DFT results

CuAl2 [I4/mcm], Ir on Cu's site
functional: DFT (r2SCAN)
remark: not checked against measurements
ΔEf relative to the most stable Ir site (Cu-rich limit set by E_f = 0 for a native defect): 0.00 eV
ΔEf relative to the most stable Ir site (Al-rich limit set by E_f = 0 for a native defect): 0.00 eV
formation energy relative to the most stable Ir site, at the midpoint of the chemical potential range: 0.00 eV